According to hybrid DFT (HSE06), the (210) surface of rock-salt ZnO [Fm-3m] (ending in ZnO over ZnO, from the bulk band edges) has an ionization potential (IP) of 6.07 eV. As measured, ZnO (P63mc) has an ionisation energy of 7.3 eV (n-type, photoelectric emission). According to DFT (r2SCAN), the (100) surface of half-Heusler YPdBi (outermost layer YBi, subsurface Pd, from the bulk band edges) has an ionization potential (IP) of 3.32 eV. According to hybrid DFT (HSE06), the (100) surface of monoclinic PdH2S4O14 [P21/c] (outermost layer H, subsurface O, from the bulk band edges) has an ionization potential (IP) of 8.48 eV. According to hybrid DFT (HSE06), the (0001) surface of trigonal Al4Cr2O9 [P-3c1] (outermost layer Al, subsurface 3 O, from the bulk band edges) has an ionization potential (IP) of 6.91 eV. According to hybrid DFT (HSE06), the (101) surface of orthorhombic Ba2SrAs4 [Fdd2] (outermost layer As, subsurface As and 2 Ba, from the bulk band edges) has an ionization potential (IP) of 3.55 eV. At the hybrid DFT (HSE06) level, the (001) surface of monoclinic ordered In0.75Ga0.25N [Cm] (outermost layer half a plane of In, subsurface N, from the bulk band edges) shows an ionization potential (IP) of 5.32 eV. At the hybrid DFT (HSE06) level, the (001) surface of monoclinic Gd2SiO5 [C2/c] (outermost layer Gd, subsurface O, from the bulk band edges) shows an ionization potential (IP) of 6.35 eV. At the r2SCAN+rVV10 level, the (331) surface of vacancy-ordered double perovskite Cs2PtCl6 [Fm-3m] (outermost layer 2 Cl, subsurface CsCl, from the bulk band edges) shows an ionization potential (IP) of 7.21 eV.